Calculated properties

rev-vdW-DF2 predicts that the elementary step SiH2Cl2* → SiH2Cl* + Cl* on CoSi2(111) (Si termination) with N,N'-diisopropylacetamidinate pre-adsorbed at 1.3 per nm² (1.49 nm² cell, iPr-amd: N,N'-diisopropylacetamidinate) has a TS Si···Cl distance (bond cleavage) of 2.18 angstrom, an absolute value of the transition-state imaginary frequency, frozen slab of 155 cm^-1, a net QTAIM charge on the adsorbate in the transition state of -0.43 e and a ZPE(TS) − ZPE(reactant state) of -0.03 eV.

ωB97M-V//ωB97X-D3(BJ) predicts that the reactant complex of the gas-phase oxidative addition RhCl(CO)2 + SiHCl3 → RhH(SiCl3)Cl(CO)2 (singlet) (remark: not checked against measurements) has a H(298 K) − ΣH(free reactants, 298 K) of -63.9 kJ/mol.

PBEsol ΔSCF on r2SCAN+rVV10 geometries predicts that a C atom (in C8H19HfN2O2; bonded to 2 O and C) of the adsorbed product of the step O-Hf(NEtMe)3* + AcOH → O-Hf(NEtMe)2(OAc)* + HNEtMe (earlier: Hf(NEtMe)4 binds at O-H and loses NEtMe as HNEtMe) on hydroxylated α-cristobalite SiO2(101) (single silanols, 4.9 OH/nm²) (surface concentration Γ = 0.61 nm⁻²) (remark: its lab check passed, but had no case like this; the product may have lower forms; less sure, as electrons probably drifted into a level that the hole pulls down) has a C 1s binding energy (referenced to the vacuum level of the adsorbate-free surface, calibrated to one measured line) of 293.78 eV.

r2SCAN+rVV10 gives a surface O atom (bonded to 3 Cu, and to Si of the adsorbate; level with the adsorbate-free surface's top heavy atom) beside reacted SiMe3Cl (split into C3H9Si (on Cu and O) and Cl (on Cu)) on clean Cu2O(111) slab (surface concentration Γ = 0.81 nm⁻²) (remark: another termination may be more stable; the surface is metastable, as it has a lower form; includes a rearrangement of the slab; other products may be lower) a distance from O to its nearest bonded Cu neighbour of 1.90 angstrom, a distance from O to its farthest bonded Cu neighbor of 1.96 angstrom and a bond length between surface O and adsorbate Si of 1.69 angstrom.

G0W0@ωB97X-D3(BJ)//ωB97X-D3(BJ) predicts that gaseous SiMe(OSiH3) (name: methyl(siloxo)silicon) has an E_B of occupied level 7 (numbered from the HOMO, degenerate levels grouped) of 16.4 eV and an E_B of occupied level 8 (numbered from the HOMO, degenerate levels grouped) of 19.1 eV.

RPBE + transition-state theory with a kT/h prefactor gives a regular As-As bond near the interface of Al2O3 on As-terminated In0.5Ga0.5As(001) (1.2 Å into the In0.5Ga0.5As from interface 1, the upper As-terminated (001) face of In0.5Ga0.5As against Al2O3, total charge 0, reaction: among the atoms of As-As + NH3, a step that breaks As-Al, O-Al and N-H and forms As-H) (remark: one path at one site in one model; a more direct path may be much lower; the reactants have a lower arrangement; not checked against measurements) a log10 of the ZPE-corrected forward rate constant in s⁻¹ at 125 °C of 0.7 and a log10 of the ZPE-corrected forward rate constant in s⁻¹ at 400 °C of 5.9.

HSE06 (partly with r2SCAN force constants) + T-matrix and Boltzmann transport gives Fe on Ga's site in beta-Ga2O3 (C2/m) (octahedral Ga site, charge +1, 2 unpaired electrons, no free-carrier scattering, 1e20 defects/cm³) (remark: the same calculation in r2SCAN missed its lab check on dopants that give free carriers; leaves out scattering by the defect's spin or reorientation; the change in the bonds probably reaches beyond the atoms calculated) a ⟨τ_ph-def⁻¹⟩ at 1.5 THz (mass difference only) of 0.016 ns⁻¹, a ⟨τ_ph-def⁻¹⟩ at 2 THz (mass difference only) of 0.062 ns⁻¹, a ⟨τ_ph-def⁻¹⟩ at 3 THz (mass difference only) of 0.32 ns⁻¹, a ⟨τ_ph-def⁻¹⟩ at 4 THz (mass difference only) of 2.8 ns⁻¹ and a ⟨τ_ph-def⁻¹⟩ at 6 THz (mass difference only) of 5.0 ns⁻¹.

HSE06 predicts that O_i point defect near the interface of a-ZrO2 on a-Al2O3 (2.7 Å from interface 1 in a-ZrO2, coordinated by 1 Al and 1 O in the +2 charge state and by 3 Al in the -2 charge state) (remark: one site in one model; a metastable level; includes a wider rearrangement of the stack; not converged with the cell's size; its depth differs with its charge; this method missed its lab check) has an ε(-1/-2) − E_VBM, a-ZrO2 of 1.40 eV, a thermodynamic transition level (-1/-2), energy below the conduction band minimum of amorphous ZrO2 of 3.66 eV, an ε(-1/-2) − E_VBM, a-Al2O3 of 1.45 eV and a thermodynamic transition level (-1/-2), energy below the conduction band minimum of amorphous Al2O3 of 3.99 eV.

r2SCAN+rVV10 gives Hf0.5Zr0.5O2 + 12.5 at.% Al (cation basis), orthorhombic Pbca, antipolar, with 3.12% of O sites empty to balance the dopant charge (epitaxially strained to the (111) plane of the polar phase at -2% biaxial strain, in its own lowest-energy orientation, single Hf14Zr14Al4O62 SQS) a volume per cation of 32.03 Å^3 and a mean of the two in-plane normal stresses (positive in tension) of -4.8 GPa.

r2SCAN on HSE06 geometries predicts that O on N's site next to Si on B's site in BN (F-43m) (charge +1, spin 1/2, about Cs symmetry, nucleus: Si with 1 O at 1.66 Å and 3 N at 1.69 to 1.75 Å, part of the defect, 2.54 Å from the atom with the most spin) (remark: this charge is never the stable one) has a net unpaired spin inside the atomic Voronoi polyhedron of 0.162 electrons.

TASK on r2SCAN geometries predicts that bulk AlAs (F-43m) in which 3.12% of the aluminum sites are occupied by cadmium (impurity density 6.8×10²⁰ cm⁻³) (neutral dopants on a regular lattice, r2SCAN cell of the dopant-free crystal, SOC off) (remark: not checked against measurements) has a cell volume times rms matrix element of the dopant potential between valence states separated by 0.55 Å⁻¹ and lying 0.17 eV from the band edge of 110 eV Å³.

r2SCAN gives the La_{Al}–Y_{Al} pair in corundum (aluminium oxide) (charge 0, atom: O with 2 Al at 1.80 to 1.92 Å, 1 La at 2.15 Å and 1 Y at 2.22 Å, 2.1 Å from the defect) a net Bader charge on O in the ground state of -1.52 e and a change in O Bader charge relative to the perfect crystal of 0.15 e.

HSE06 on r2SCAN geometries gives an O atom (bonded to 2 In and 1 Ga at 1.78 to 2.22 Å) in amorphous indium gallium oxide with an atomic In:Ga ratio of 1:2 (quenched structure 8, no defects) (remark: such values missed their lab check; a learned potential made the glass) a C_Q (e²qQ/h) of ¹⁷O of 5.88 MHz.

HSE06 ΔSCF on r2SCAN geometries gives the Y_{La}–Zr_{La} pair in hexagonal lanthanum(III) oxide (P-3m1) (charge -1, atom: Zr with 5 O at 2.08 to 2.16 Å, part of the defect) (remark: such values missed their lab check, which had only other elements) a Zr 3d core-level binding energy shift relative to substitutional Zr on the La site in charge state +1 of -2.02 eV.

BEEF-vdW on rev-vdW-DF2 geometries gives an ordered monolayer of the carboxylic acid C12H24O2 (R-COOH → RCOO* + H*, R = undecyl, H* on a surface anion) on bare (-111) surface of the monoclinic polymorph of ZrO2 (packing density 2.25 molecules/nm², 1 per supercell) (remark: this kind of calculation missed its lab check; such changes were mostly too negative) a work function shift relative to the uncoated surface, from the vacuum potential step in the absence of band bending of -1.07 eV.

r2SCAN+rVV10 gives the band of the antisymmetric Si-C stretch of C bonded to four Si (mixed with the rock of SiH3 bonded to Si; rock of SiH2 bonded to C and Si; the lower in wavenumber of 2 such; one mode per cell) at the reacting site after the step Si2H6(g) → Si2H5* + H* (at the two atoms of one dimer (bare Si and bare C)) on bare Si(001)-2×1 (cell area 2.4 nm²) (remark: the product may have lower forms; less sure, as it couples to atoms that were held) a vibrational frequency in the harmonic approximation of 527 cm^-1 and a harmonic band position after H → D exchange of 424 cm^-1.

PBEsol on HSE06 geometries gives a vanadium-for-Ge substitution in rutile germanium oxide (P42/mnm) (charge 0, spin 1/2, about D2h symmetry, nucleus: O with 3 Ge at 1.87 to 1.92 Å, 3.45 Å from the atom with the most spin, mean of 4 alike) a ¹⁷O isotropic hyperfine coupling constant of -3.89 MHz, an axial component of the ¹⁷O hyperfine tensor, (A∥ − A_iso)/2 of -0.65 MHz, a quadrupolar coupling constant χ of oxygen-17 of 7.78 MHz and a net unpaired spin inside the atomic Voronoi polyhedron of 0.003 electrons.

r2SCAN+rVV10//rev-vdW-DF2 predicts that AlH(CH3) adsorbed on the Al-terminated RuAl(100) surface pre-covered by 13.0 F nm⁻² (surface cell area 1.07 nm²) (remark: the same calculation in rev-vdW-DF2 missed its lab check on clean surfaces; a bond is so stretched that an adsorbate may be little more than its pieces; the layer rearranges into a higher form than its reference, and a lower one may exist; it binds differently on the clean surface) has an adsorption energy penalty vs. the clean surface (positive = weaker binding) of -3.39 eV.

rev-vdW-DF2//r2SCAN+rVV10 predicts that the reaction Zr(NMe2)* + F* + Ga(NMe2)3(g) → Zr(NMe2)2* + GaF(NMe2)2(g) at a top Zr atom (originally bonded to 6 F; already out on the surface, 6.4 Å from its lattice site) on fluorinated m-ZrO2(-111), F areal density 18.0 × 10¹⁴ cm⁻² (1.33 nm² cell of a rebuilt version of the surface) (remark: not checked against measurements; includes a rearrangement of the surface; the surface has many rebuilt forms, and lower ones may exist; the surface is metastable, as it has a lower form) has a reaction energy of the ligand's uptake of 0.22 eV.

B2GP-PLYP-D3(BJ)//ωB97X-D3(BJ) predicts that gaseous Fe(chd)(CO)3⁺ (doublet, cation of: tricarbonyl(1,3-cyclohexadiene)iron) has a ΔE_el(doublet → quartet) of 1.25 eV.

r2SCAN predicts that an O atom (bonded to 3 In; 3.38 Å from the defect) at interstitial H (charge -1; as a hydroxyl; nearest metals Ga at 2.3 Å, In at 2.4 Å, In at 2.5 Å, In at 2.7 Å and In at 2.8 Å) in amorphous indium gallium oxide with an atomic In:Ga ratio of 2:1 (remark: such values missed their lab check; a learned potential made the glass; it may ionize in a larger cell; metals trap two of the electrons, and in HSE06 such forms are almost never as stable as charge +1) has a C_Q (e²qQ/h) of ¹⁷O of -3.73 MHz and an asymmetry parameter of the nuclear quadrupole interaction of 0.83.

r2SCAN molecular dynamics gives the recoil ejection of Ge from the surface of initially clean Ge(100)-p(2×2) (asymmetric dimers) with 3.1 O/nm² added (kick along the outward normal to the Ge atom, which has 1 Ge-Ge and 3 Ge-O bonds to the surface and is outermost, 1.28 nm² cell at 0 K, one trajectory after a recoil of 4.322 eV, the departing fragment being the kicked atoms with any ligands that hung on them, less any that have broken away) (remark: may be off, as the trajectory didn't conserve energy well) a restoring (binding) force on the ejecting fragment at 16.39 fs of 3.03 eV/Å, a restoring (binding) force on the ejecting fragment at 34.39 fs of 1.44 eV/Å, a restoring (binding) force on the ejecting fragment at 58.39 fs of 2.01 eV/Å, a restoring (binding) force on the ejecting fragment at 88.39 fs of 0.75 eV/Å, a restoring (binding) force on the ejecting fragment at 124.39 fs of -0.02 eV/Å and a restoring (binding) force on the ejecting fragment at 169.39 fs of 1.67 eV/Å.

DD-PBE0 on HSE06 geometries gives the La_{Hf}–Cu_{i} pair in monoclinic hafnium dioxide (charge +1, spin 1/2, about C1 symmetry, nucleus: Hf with 7 O at 2.06 to 2.21 Å and 1 Cu at 2.56 Å, 2.56 Å from the atom with the most spin) a net unpaired spin inside the atomic Voronoi polyhedron of -0.005 electrons.

HSE06 on r2SCAN geometries predicts that a Zn atom (bonded to 4 O at 1.96 to 2.12 Å) in amorphous 2:1:2 indium-gallium-zinc oxide (quenched structure 7, no defects) (remark: such values missed their lab check; a learned potential made the glass) has a QCC C_Q for Zn-67 of -19.1 MHz.